Calculated properties

At the DD-PBE0 on HSE06 geometries level, the Be_Ga-P_N associate in GaN (charge 0, spin 1/2, about Cs symmetry, nucleus: Ga with 3 N at 1.92 to 1.94 Å and 1 P at 2.24 Å, 2.24 Å from the atom with the most spin, mean of 2 alike) (remark: the sign means little, as η is near 1) shows an e²qQ/h for ⁶⁹Ga of -7.08 MHz.

At the r²SCAN level, the Al_Zr-Ga_Zr associate in baddeleyite (ZrO₂) (charge state -2) (remark: such values missed their lab check, which had only other elements) shows a defect-induced change in the 3d binding energy of one zirconium atom 3.0 Å from the center of the defect (initial-state model, relative to the perfect crystal) of -0.56 eV, a defect-induced change in the 3d binding energy of one zirconium atom 3.9 Å from the center of the defect (initial-state model, relative to the perfect crystal) of -0.54 eV and a defect-induced change in the 3d binding energy of one zirconium atom 4.2 Å from the center of the defect (initial-state model, relative to the perfect crystal) of -0.37 eV.